DD-RSH-CAM predicts that Ag_Si in zinc-blende SiC has a dNN(Ag–C) at q = +1 of 2.14 angstrom, an off-center displacement of Ag (charge state +1) of 0.01 angstrom, a dNN(Ag–C) at q = 0 of 2.15 angstrom, an off-center displacement of Ag (charge state 0) of 0.01 angstrom, a dNN(Ag–C) at q = -1 of 2.13 angstrom and an off-center displacement of Ag (charge state -1) of 0.04 angstrom.